Calculated properties

low-density non-crystalline InGaZnO4 (mass density 5.24 g/cm³), In atom (bonded to 5 O; to 6 O without the defect; 2.55 Å from the defect) at an O vacancy holding one H (charge -1; as H on metal; the missing O was bonded to 2 In, 1 Ga and 1 Zn; nearest metals Zn at 1.8 Å, Ga at 1.9 Å, In at 2.0 Å, In at 2.6 Å and In at 3.8 Å); LAK on r2SCAN geometries (remark: such values missed their lab check, which had only other elements; a learned potential made the glass; it may ionize in a larger cell; metals trap two of the electrons, and in HSE06 such forms are almost never as stable as charge +1); quadrupole coupling C_Q of ¹¹⁵In: -239 MHz